Simulation summary

## Ti(0001) whose terrace holds 5.1 Cl atoms per nm², etch step *TiCl2 + *Cl → TiCl3(g) (the Ti is an adatom, and takes Cl from the terrace), 1.19 nm² slab cell
r²SCAN+rVV10 results
remark: not checked against measurements; r2SCAN+rVV10's magnetism here may be an artefact; the open-shell product is less sure; the product is barely a minimum
desorption energy of the volatile product: 4.67 eV

## Ga2O3 in the amorphous state, O atom (neighbours Ga at 1.84 Å (which has 4 O), Ga at 1.91 Å (5 O), Ga at 1.96 Å (3 O); 3.28 Å from the defect) at an O vacancy (charge +1; the missing O was bonded to 3 Ga; nearest metals Ga at 1.7 Å, Ga at 2.5 Å, Ga at 2.6 Å, Ga at 3.6 Å and Ga at 3.6 Å)
HSE06 on r²SCAN geometries results
remark: not checked against measurements; a learned potential made the glass; this form is never the stable one in HSE06
¹⁷O a_iso: -79.9 MHz
smallest-magnitude principal component of the oxygen-17 hyperfine interaction: -70.2 MHz
intermediate-magnitude principal component of the oxygen-17 hyperfine interaction: -70.4 MHz
principal value of A(¹⁷O) with the largest magnitude: -98.9 MHz

## silicon-I, point defect Pt_i, charge +1, spin 1/2, about C2h symmetry, nucleus: Si with 4 Si at 2.32 to 2.60 Å and 1 Pt at 2.41 Å, 2.6 Å from the atom with the most spin, mean of 4 alike
HSE results
remark: probably depends on the cell's size
∫(ρ↑ − ρ↓) dV over the atom's Voronoi cell: 0.027 electrons
PAW-sphere p spin population of the atom: 0.008 electrons
integrated d spin density inside the atomic PAW sphere: 0.003 electrons

## bare TiN(100), Cl atom (in Cl4Mo; bonded to Mo, and to Ti of the surface; one of 4 alike) of the adsorbed product of the step MoCl5 → MoCl4* + Cl*, coverage 0.86 per nm²
r²SCAN ΔSCF on r²SCAN+rVV10 geometries results
remark: its lab check passed, but had no case like this; the product may have lower forms
Cl 2p3/2 BE (vs. EF, one-point calibration to experiment): 199.00 eV

## the reaction Ti(CH3)2(Cp)* → Ti(CH3)2* + (Cp)* on Si-terminated C49-TiSi2(021) (axes a < c < b)
r²SCAN+rVV10//rev-vdW-DF2 results
remark: the same calculation in rev-vdW-DF2 missed its lab check
activation barrier relative to the adsorbed reactant: 1.79 eV

## low-density amorphous structure of InGaZnO4 at 4.75 grams per cubic centimetre, In atom (bonded to 5 O; to 6 O without the defect; 2.55 Å from the defect) at interstitial H (charge -1; as a hydroxyl; nearest metals In at 2.5 Å, Zn at 2.6 Å, In at 2.8 Å, Zn at 2.8 Å and Zn at 2.8 Å)
HSE06 on r²SCAN geometries results
remark: such values missed their lab check, which had only other elements; a learned potential made the glass; metals trap two of the electrons, and in HSE06 such forms are almost never as stable as charge +1; includes a lasting rearrangement of the glass
¹¹⁵In NMR quadrupolar coupling parameter C_Q: -298 MHz

## SiO2 (nitrided) on SiC (4H polytype, polar planes), mean line of the regular C atoms inside the 4H-SiC in a stack
HSE06 ΔSCF results
remark: one small model of the interface
C 1s CEBE (zero at EV of 4H-SiC, scale calibrated to one measured line): 281.51 eV

## gas-phase electron-impact dissociative ionization AlF2Cl + e⁻ → Cl⁺ + AlF2 + 2e⁻
CCSD(T)//ωB97X-D3(BJ) results
remark: not checked against measurements
thermochemical reaction threshold ΔE(0 K): 17.90 eV

## α-AlF3(01-12), five-coordinated site, reaction Al* + 3 F* + 3 H2(g) → Al vacancy + AlH3(g) + 3 HF(g) at a top Al atom (originally bonded to 5 F), 1.92 nm² slab cell
ωB97M-V//r²SCAN+rVV10 results
remark: r2SCAN+rVV10 missed its lab check on which materials etch
net reaction energy per atom removed: 10.51 eV

## Cl on O's site in amorphous Ga-Zn oxide (Ga:Zn = 1:5), at an O site originally bonded to Ga at 1.82 Å, Ga at 1.84 Å, Zn at 1.98 Å
HSE06 (relaxed in HSE06) results
remark: a learned potential made the glass; not checked against measurements; one site in one model
O vacancy filling energy relative to ½Cl2 (q = 0 empty, q = +1 filled, EF at the CBM, negative if exothermic): -1.57 eV
O vacancy filling energy relative to ½Cl2 (q = +2 empty, q = +1 filled, EF at the CBM, negative if exothermic): -1.87 eV

## reaction Ti(N(CH3)2)3Cp(g) + 1/2 [AlCl3]2(g) + 7/2 H2(g) → TiAl(s) + CpH(g) + 3 HN(CH3)2(g) + 3 HCl(g)
ωB97M(2) with measured sublimation enthalpies and rev-vdW-DF2's formation energy of the solid results
remark: the same calculation in ωB97M-V missed its lab check
reaction enthalpy at 298 K: 5.14 eV

## Ir(111)-(2×2)-O (θ = 1/4, fcc sites), Cl atom (in ClSi; bonded to Si) of reacted SiH3Cl (split into ClSi (on Ir and O), 2 × H (on Ir) and OH (with O from the slab, with no bond to the surface)), surface concentration Γ = 0.98 nm⁻²
r²SCAN ΔSCF on r²SCAN+rVV10 geometries results
remark: not checked against measurements; other products may be lower
Cl 2p3/2 XPS chemical shift referenced to Cl bonded to Si in the free SiH3Cl molecule after addition of the adsorbate-free surface's work function: -1.83 eV
Cl 2p3/2 BE shift, initial-state part (adsorbate-free surface WF added, reference: Cl bonded to Si in gas-phase SiH3Cl): 0.50 eV
final-state contribution to the Cl 2p3/2 core-level shift relative to Cl bonded to Si in gas-phase SiH3Cl, with the work function of the adsorbate-free surface added: -2.33 eV

## gaseous IrS⁻, triplet, anion of: iridium monosulfide
B2GP-PLYP-D3(BJ)//ωB97X-D3(BJ) results
remark: the singlet is spin-contaminated, so the true gap is probably about twice this
singlet–triplet splitting ΔEST (singlet minus triplet, no ZPE): 0.14 eV

## H2* dissociation to 2 H* on Cp/Ru(0001) at 2.5 Cp/nm², slab cell with a surface area of 1.59 nm²
harmonic transition-state theory on r²SCAN+rVV10//rev-vdW-DF2 results
remark: the same calculation in rev-vdW-DF2 missed its lab check on clean surfaces' barriers
common logarithm of the rate constant of the back reaction in s⁻¹ per site, at 300 °C and unit coverages: 3.4
decadic logarithm of the reactive sticking coefficient at 300 °C in the absence of blocking by the layer: 0.0

## ZrO2, tetragonal, S.G. P42/nmc, 6.25% of cation sites occupied by Si, in-plane lattice fixed to the polar phase's (001) plane at -1% biaxial strain, most stable orientation of this phase, one Zr30Si2O64 special quasirandom structure
HSE06 on r²SCAN+rVV10 geometries results
remark: not checked against measurements; the tetragonal cell is distorted, and is tetragonal only on average
computed band gap Eg (counting any defect levels): 5.8 eV

## Sn_Ni substitutional defect at the (110) twin boundary of MnP-type NiSi, number of solute atoms per unit GB area = 2.94 nm⁻²
LAK + Landauer transport results
remark: the same calculation in r2SCAN missed its lab check on pure metals' clean boundaries; the solute changed the boundary's structure; may not be converged
RA_doped − RA_clean: 0.45 fΩ m²
AR: 1.63 fΩ m²
mean probability of electron backscattering at the interface: 49.5 %
ballistic Landauer conductance per unit area: 0.3029 ×10¹⁵ S/m²